Simulation summary

According to PBEsol, BeZnTe2 [R3m, No. 160] (ε_biax = +4.5% in the (0001) plane) has a lowest optical phonon at the zone centre (negative if imaginary) of 54.36 cm⁻¹, a mean lattice thermal conductivity at 300 K of 14.64 W/(m K), a lattice thermal conductivity across the c axis at 300 K of 14.77 W/(m K), a lattice thermal conductivity along the c axis at 300 K of 14.39 W/(m K) and a mean lattice thermal conductivity at 300 K with a single isotope of each element of 15.43 W/(m K).
According to r²SCAN+rVV10, NbMoSeTe3 [P3m1] (+3% biaxial strain in the (0001) plane) has a lowest optical phonon at the zone centre (negative if imaginary) of 21.26 cm⁻¹.
At the PBEsol level, LaYBi2 [R-3m, No. 166] (ε_biax = -0.5% in the (10-10) plane) shows a lowest optical phonon at the zone centre (negative if imaginary) of 85.51 cm⁻¹.
According to rev-vdW-DF2, CaPS2Br [C2/m] has a lowest optical phonon at the zone centre (negative if imaginary) of -105.5 cm⁻¹.